La6GeTe3S2 in C2/m, +2.4% uniaxial deformation along [010] / PET-OMat-S (machine-learned potential) / mean atomic volume: 30.8 Å3/atom